Simulation summary

Within harmonic transition-state theory on RPBE//rev-vdW-DF2, the reaction Al(CH3CH(CH2)CH3)3* → Al(CH3CH(CH2)CH3)2* + CH3CH(CH2)CH3* on Al/Ni-terminated NiAl(110) (remark: the reactant is unbound in this method, so this means little) is found to have a log10 kf(200 °C) in s⁻¹ of 10.0, a log10 kf(300 °C) in s⁻¹ of 10.4 and a log10 kf(400 °C) in s⁻¹ of 10.7.
gaseous TiCl4(PH3) (name: tetrachloro(phosphine)titanium) was studied in ωB97X-D3(BJ), where its zero-point energy equals 0.915 eV.